According to DFT-r2SCAN, KCu3O2(AsO4)2 (C2/m) has a quadrupole coupling size (As) of 61.8 MHz and a highest NQR line (As) of 34.5 MHz.